Calculated properties

Crystal, Functional, Result
"Si(110) covered by GeSe(001), coincidence cell 2", r2SCAN+rVV10, work of separation per unit area 1.36 J/m2; shortest nearest-neighbour distance across the interface 2.34 Å; potential step due to the interface dipole -0.684 eV
ScF3(100) covered by Ar(100), r2SCAN+rVV10, work of separation per unit area 0.113 J/m2; shortest nearest-neighbour distance across the interface 2.86 Å; potential step due to the interface dipole -0.388 eV
"AgScSe2(10-10) covered by La3TaO7(110), coincidence cell 2", r2SCAN+rVV10, work of separation per unit area 1.21 J/m2; shortest nearest-neighbour distance across the interface 1.88 Å; potential step due to the interface dipole -1.60 eV
"Cr2AlC(0001) covered by Ti2AlC(0001), coincidence cell 2", r2SCAN+rVV10, work of separation per unit area 4.98 J/m2; shortest nearest-neighbour distance across the interface 2.44 Å; V_CPD -0.00138 eV
MoP2(111) covered by Li(110), r2SCAN+rVV10, work of separation per unit area 2.13 J/m2; shortest nearest-neighbour distance across the interface 2.38 Å; V_CPD -1.58 eV
NiSi(001) covered by Y2BiO2(001), r2SCAN+rVV10, work of separation per unit area 2.65 J/m2; shortest nearest-neighbour distance across the interface 2.84 Å; V_CPD -0.403 eV
LaScO3(001) covered by BaMgF4(010), r2SCAN+rVV10, work of separation per unit area 0.988 J/m2; shortest nearest-neighbour distance across the interface 2.52 Å; potential step due to the interface dipole -0.0430 eV
"Sr3SnO(111) covered by Mo3Ge(111), coincidence cell 4", r2SCAN+rVV10, work of separation per unit area 2.72 J/m2; shortest nearest-neighbour distance across the interface 2.92 Å; V_CPD 1.32 eV